Calculated properties

Sr2FeCrAsO3 [P4/nmm] by DFT (r2SCAN) => density 5.52 g cm⁻³, decomposition energy ΔEd (compound minus competing phases) -32 meV/atom, E_coh 5.03 eV per atom